PbCdSn₂Se₃S in Cm by PET-MAD-S 1.6 (machine-learned potential) → incompressibility 36 GPa
Ca₂SnO₄ in Pbam, Cd at the Sn position, 1 out of 4 by MS-B86bl → total spin magnetic moment of the cell 1.999 μB, maximum local spin moment 0.260 μB